DFT results

PBE+D3(BJ) gives ReWS2Se2 (P-6m2) (-2% [1-100] uniaxial strain) an average lateral strain of 0.414 %.
DFT (PBE) gives Co$_3$PdSi$_4$ (R3) (uniaxial strain ε = +1% along [0001]) an average lateral strain of -0.311 %.
PBE+D3(BJ) gives S$_2$Se$_2$SnV (P3m1) (uniaxial strain ε = -4.5% along [1$\bar{1}$00]) an average lateral strain of 1.481 %.
DFT (PBE) predicts that Co$_6$MoNb (P$\bar{6}$m2) (uniaxial strain ε = -2.4% along [11$\bar{2}$0]) has an average lateral strain of 0.666 %.
DFT (PBE) gives wurtzite ZnO (P63mc) (-1.2% uniaxial strain along [0001]) an average lateral strain of 0.386 %.
DFT (PBEsol) predicts that Ge$_2$Ir$_3$La (P6/mmm) (uniaxial strain ε = +1.5% along [1$\bar{1}$00]) has an average lateral strain of -0.337 %.
DFT (PBEsol) gives ordered Mg$_{0.5}$Zn$_{0.5}$O (P3m1) (uniaxial strain ε = -3% along [0001]) an average lateral strain of 1.002 %.
DFT (PBEsol) gives W3AlC2 (P63/mmc) (-1.6% uniaxial strain along [0001]) an average lateral strain of 0.494 %.
DFT (PBE) predicts that BaO$_6$Ru$_2$Sr (P4/mmm) (uniaxial strain ε = -2% along [110]) has an average lateral strain of 0.568 %.
DFT (PBE) gives H$_2$LaNiSn (P6$_3$/mmc) (uniaxial strain ε = -3% along [0001]) an average lateral strain of 0.638 %.
DFT (PBE) predicts that AgCsF$_3$ perovskite (I4/mcm) (uniaxial strain ε = +0.75% along [110]) has an average lateral strain of -0.390 %.
DFT (PBEsol) gives PdCu7In4 (P-3m1) (+0.5% uniaxial strain along [11-20]) an average lateral strain of -0.223 %.
r2SCAN meta-GGA gives ordered Sn$_{0.1}$Si$_{0.4}$Ge$_{0.5}$ (I$\bar{4}$) (uniaxial strain ε = +1% along [001]) an average lateral strain of -0.261 %.
DFT (PBEsol) gives TaNbN (P3m1) (-1% uniaxial strain along [0001]) an average lateral strain of 0.340 %.
DFT (PBEsol) predicts that R-Nb$_2$O$_5$ (uniaxial strain ε = -1% along [100]) has an average lateral strain of 0.362 %.
DFT (PBEsol) gives Li$_3$O$_{16}$Ti$_8$ (P$\bar{4}$m2) (uniaxial strain ε = +1.5% along [001]) an average lateral strain of -0.490 %.
DFT (PBEsol) predicts that C$_4$HfNbSi$_2$ (P3m1) (uniaxial strain ε = +0.75% along [0001]) has an average lateral strain of -0.190 %.
DFT-LDA gives MnFe2Ni (P4/mmm) (-2% uniaxial strain along [001]) (remark: doubtful) an average lateral strain of 0.660 %.
DFT (PBEsol) gives Au$_2$CuSn$_3$ (P$\bar{3}$m1) (uniaxial strain ε = -2% along [1$\bar{1}$00]) an average lateral strain of 0.680 %.
DFT (PBEsol) gives ordered Sn$_{0.25}$Si$_{0.75}$ (R3m) (uniaxial strain ε = -3% along [0001]) an average lateral strain of 0.642 %.
r2SCAN meta-GGA predicts that ordered Sn$_{0.3}$Si$_{0.7}$ (I$\bar{4}$m2) (uniaxial strain ε = +0.75% along [001]) has an average lateral strain of -0.211 %.
DFT (PBEsol) predicts that O$_3$SnSr (R$\bar{3}$) (uniaxial strain ε = -2% along [0001]) has an average lateral strain of 0.447 %.
r2SCAN meta-GGA predicts that Ge$_2$Ru$_2$Th (I4/mmm) (uniaxial strain ε = +0.8% along [110]) has an average lateral strain of -0.205 %.
DFT (PBE) gives ordered Sn$_{0.25}$Si$_{0.25}$Ge$_{0.5}$ (P$\bar{4}$m2) (uniaxial strain ε = +2.4% along [001]) an average lateral strain of -0.615 %.
DFT (PBEsol) gives Si2CGe (P3m1) (+1.6% uniaxial strain along [11-20]) an average lateral strain of -0.529 %.
DFT (PBEsol) gives Cu$_2$HfSe$_4$Zn (I$\bar{4}$) (uniaxial strain ε = -1% along [001]) an average lateral strain of 0.426 %.
DFT (PBEsol) predicts that SeTe$_5$Zn$_6$ (P3m1) (uniaxial strain ε = +1% along [1$\bar{1}$00]) has an average lateral strain of -0.280 %.
DFT (PBEsol) gives FH$_2$La (P6/mmm) (uniaxial strain ε = +2% along [11$\bar{2}$0]) an average lateral strain of -0.301 %.
DFT (PBEsol) predicts that GaN$_3$Sc$_2$ (P$\bar{3}$m1) (uniaxial strain ε = -0.8% along [11$\bar{2}$0]) has an average lateral strain of 0.214 %.
DFT (PBEsol) predicts that Co$_5$Cu (P$\bar{6}$2m) (uniaxial strain ε = +1.2% along [1$\bar{1}$00]) (remark: doubtful) has an average lateral strain of -0.350 %.
DFT (PBE) predicts that ordered AlP$_{0.5}$As$_{0.5}$ (R3m) (uniaxial strain ε = +1.5% along [11$\bar{2}$0]) has an average lateral strain of -0.370 %.
DFT (PBE) gives TiVZn$_6$ (P4/mmm) (uniaxial strain ε = +0.5% along [110]) an average lateral strain of -0.142 %.